First-principles data

Sc6Au5Ag, (010) film, about 7 Å thick ({110} on the underlying cubic axes); GGA-PBEsol; work function Φ 3.6 eV
NiC2O4 (nickelous oxalate) [P2_1/c], Co dopant on a Ni site (CoNi), 1 in 4; GGA-PBEsol (remark: not the ground state); calculated widest band gap in the vicinity of the Fermi level 0.352 eV; calculated HOMO-LUMO gap 0.352 eV
IrPd2Sn4, (10-11) film, about 11 Å thick (on the ordered crystal's own axes); GGA-PBEsol; work function Φ 4.3 eV
Sr2SnI6 [R-3m], Bi substituting for Sn, 1 in 4; r2SCAN+D3(BJ); cell length a 4.722 Å; lattice parameter c 62.34 Å; average bond length at the dopant site (6 nearest neighbors) 3.216 Å; relative variation of the volume per atom 0.715 %
D024 TiPd3 [P63/mmc], Mg substituting for Ti (site 2 of 2), 1 in 12; HSE; density of states within about 0.4 eV of the Fermi energy 0.130 states/eV per atom
BaSbSe2F [P21/c]; r2SCAN+D3(BJ); cell length a 14.18 Å; b-axis lattice constant 6.287 Å; lattice parameter c 6.208 Å
V2PdAgS4 [P-3m1], neutral Pd on the Ag site (Pd_Ag), 32-atom cell, from the pure elements; optB88-vdW (remark: doubtful: it includes the strain energy of another functional's geometry); E_f -0.2 eV
Mg2TiSiN4 [Pmn2_1]; HLE17; calculated widest band gap in the vicinity of the Fermi level 2.965 eV; calculated HOMO-LUMO gap 2.965 eV